Simulation summary

When neutral Ti(i) in titanium gallium carbide (Ti3GaC) (Cmmm) (30-atom cell, μi = μi(pure element)) is calculated with r2SCAN+D3(BJ)-ATM, the defect formation energy is 2.4 eV.